First-principles data

Task: estimate the harmonic transition-state theory on r2SCAN+rVV10//rev-vdW-DF2 result for the elementary step MoOCl₃* → MoCl₃* + O* on Si-covered Mo(110) with 10.7 preadsorbed Si atoms per nm² (surface cell area 1.12 nm²) (remark: the same calculation in rev-vdW-DF2 missed its lab check on clean surfaces' barriers; the surface itself rearranges; only an estimate, as no saddle converged; may be too fast, as any rise to the separated fragments isn't counted).
Answer: 200 °C forward rate constant, log10(k/s⁻¹) 12.8, 300 °C forward rate constant, log10(k/s⁻¹) 12.7, 400 °C forward rate constant, log10(k/s⁻¹) 12.7 and log10 of the reaction probability per gas-surface collision at 300 °C 0.0

Q: What does harmonic transition-state theory on optB88-vdW//rev-vdW-DF2 give for the reaction [CH3][N]1[Si]2[N]([CH3])[C]12[CH3]* → cyclo[C(CH3)N(CH3)SiN(CH3)]* on Ru(10-11) (remark: the same calculation in rev-vdW-DF2 missed its lab check on barriers; a bond is so stretched that an adsorbate may be little more than its pieces; further bonds break past the saddle)?
A: The 200 °C forward rate constant, log10(k/s⁻¹) is 11.2, the 300 °C forward rate constant, log10(k/s⁻¹) is 11.6 and the 400 °C forward rate constant, log10(k/s⁻¹) is 11.8.

Q: What does harmonic transition-state theory on optB88-vdW//rev-vdW-DF2 give for the reaction H2O2* → 2 OH* on Ir(111) precovered with 1.9 hfac per nm² (1.61 nm² cell, hfac: hexafluoroacetylacetonate) (remark: the same calculation in rev-vdW-DF2 missed its lab check on clean surfaces' barriers; an adsorbed state may be short-lived; the saddle has no imaginary mode on a rigid slab; the saddle is mainly another motion than the bond's breaking)?
A: The 200 °C forward rate constant, log10(k/s⁻¹) is 12.2, the 300 °C forward rate constant, log10(k/s⁻¹) is 12.2 and the 400 °C forward rate constant, log10(k/s⁻¹) is 12.2.

Q: What does harmonic transition-state theory on rev-vdW-DF2 give for the surface reaction Si₃H₈(ad) → SiH₃SiH₂SiH₂(ad) + H(ad) on the Si termination of tetragonal WSi₂(112) in the presence of preadsorbed Si (14.5 atoms per nm²) (surface cell area 1.24 nm²) (remark: this method missed its lab check on clean surfaces' barriers; the surface itself rearranges; the layer rearranges into a lower form than its reference; an adsorbed state may be short-lived; the barrier may be far too high, as the path may not begin at the reactant's lowest pose; the search may have missed a lower arrangement of the layer)?
A: The 200 °C forward rate constant, log10(k/s⁻¹) is 5.3, the 300 °C forward rate constant, log10(k/s⁻¹) is 6.4 and the 400 °C forward rate constant, log10(k/s⁻¹) is 7.1.

Q: What does harmonic transition-state theory on rev-vdW-DF2 give for the splitting of adsorbed MoCl₄ into adsorbed MoCl₃ and one Cl adatom on the Si-terminated (112) face of tetragonal MoSi₂ precovered with chlorine at an areal density of 8.1 atoms/nm² (surface cell area 1.24 nm²) (remark: this method missed its lab check on clean surfaces' barriers; the surface itself rearranges; the layer has a lower arrangement that the search missed; may include a further rebuilding of the surface; no saddle, and the path may rise further; may be too fast, as any rise to the separated fragments isn't counted)?
A: The 200 °C forward rate constant, log10(k/s⁻¹) is -8.2, the 300 °C forward rate constant, log10(k/s⁻¹) is -5.1 and the 400 °C forward rate constant, log10(k/s⁻¹) is -3.0.

Q: What does harmonic transition-state theory on r2SCAN+rVV10//rev-vdW-DF2 give for the elementary step C₂H₂_ad → 2 CH_ad on Al-terminated NiAl(100) (remark: the same calculation in rev-vdW-DF2 missed its lab check on barriers)?
A: The 200 °C forward rate constant, log10(k/s⁻¹) is -6.8, the 300 °C forward rate constant, log10(k/s⁻¹) is -3.3, the 400 °C forward rate constant, log10(k/s⁻¹) is -0.8, the log10(k_rev/s⁻¹) at 300 °C, per site at unit coverages is -6.4 and the log10 of the reaction probability per gas-surface collision at 300 °C is 0.0.

Q: What does harmonic transition-state theory on optB88-vdW//rev-vdW-DF2 give for the reaction Rh(C2H4)2(acac)* → Rh(C2H4)2* + acac* on Rh(111) precovered with 1.3 acac per nm² (1.57 nm² cell, acac: acetylacetonate) (remark: the same calculation in rev-vdW-DF2 missed its lab check on clean surfaces' barriers; may be too fast, as any rise to the separated fragments isn't counted)?
A: The 200 °C forward rate constant, log10(k/s⁻¹) is 7.5, the 300 °C forward rate constant, log10(k/s⁻¹) is 8.5 and the 400 °C forward rate constant, log10(k/s⁻¹) is 9.2.

Task: estimate the harmonic transition-state theory on optB88-vdW//rev-vdW-DF2 result for the decomposition of surface-bound SiF₂N(CH₃)₂ to surface-bound N(CH₃)₂ and SiF₂ on silicon-terminated Mo₅Si₃(110) (remark: the same calculation in rev-vdW-DF2 missed its lab check on barriers).
Answer: 200 °C forward rate constant, log10(k/s⁻¹) 6.0, 300 °C forward rate constant, log10(k/s⁻¹) 7.4, 400 °C forward rate constant, log10(k/s⁻¹) 8.4 and log10(k_rev/s⁻¹) at 300 °C, per site at unit coverages 4.4

Task: estimate the harmonic transition-state theory on RPBE//rev-vdW-DF2 result for the reaction CH3N(CH2)CH2CH2N* → CH2N(CH2)CH2CH2N* + H* on Co/Si-terminated CoSi2(110).
Answer: 200 °C forward rate constant, log10(k/s⁻¹) 0.7, 300 °C forward rate constant, log10(k/s⁻¹) 2.8, 400 °C forward rate constant, log10(k/s⁻¹) 4.3 and log10(k_rev/s⁻¹) at 300 °C, per site at unit coverages 5.9

Q: What does harmonic transition-state theory on rev-vdW-DF2 give for the reaction CH₃N(CH)CH₃* → N(CH₃)₂* + CH* on Al/Cu-terminated θ-CuAl₂(101) (remark: this method missed its lab check on barriers)?
A: The 200 °C forward rate constant, log10(k/s⁻¹) is 4.9, the 300 °C forward rate constant, log10(k/s⁻¹) is 6.5, the 400 °C forward rate constant, log10(k/s⁻¹) is 7.6 and the log10(k_rev/s⁻¹) at 300 °C, per site at unit coverages is 0.7.